Crystal & Space group & System & Method & Remark & Substitution energy E_sub [eV] \\
\hline
Sc₅Ru₄Ga & P4/mmm & Cd(Ga) center, sublattice concentration 1/4 & PBEsol & doubtful & 0.68 \\
Hf₂TaNbGe₂ & Immm & Zr(Hf) center, sublattice concentration 1/10 & PBEsol & - & -0.25 \\
A15 Mo₃Ir & - & Rh(Ir) center, sublattice concentration 1/8 & MACE-MPA-0 (machine-learned potential) & - & 0.34 \\
CdHgSe₂ & P1 & Au(Hg) center (site 1 of 2), sublattice concentration 1/8 & TM & doubtful: it includes the strain energy of another functional's geometry & 1.39 \\
MgMnAu₂ & P4/mmm & Zn(Mg) center, sublattice concentration 1/8 & SevenNet-l3i5 (machine-learned potential) & - & 0.49 \\
Y₂IrRh & P4/mmm & Pt(Rh) center, sublattice concentration 1/8 & PET-OMat-S (machine-learned potential) & - & -0.67 \\
Ti₂NbMo₃N₆ & R3 & Zr(Ti) center (site 1 of 2), sublattice concentration 1/8 & PBEsol & - & 0.69 \\
Ga₅Al₃P₅As₃ & Pm & Si(P) center (site 5 of 5), sublattice concentration 1/10 & HSE06 & doubtful: it includes the strain energy of another functional's geometry & 1.71 \\
TaNbCo & Fmmm & Zn(Co) center, sublattice concentration 1/12 & HSE06 & - & 0.64 \\
Ga5Al3As2Sb6 & Pm & Ge substituting for As (next to 2 Al and 2 Ga), 1 in 4 & vdW-DF2 & - & 0.83 \\
HgZn₃O₄ & Pmn2₁ & N(O) center (site 2 of 3), sublattice concentration 1/16 & r²SCAN+D3(BJ) & - & 4.36 \\
BaSi₇P₁₀ & P1 & Ge(P) center (site 3 of 10), sublattice concentration 1/20 & SOGGA & doubtful: it includes the strain energy of another functional's geometry & 1.38 \\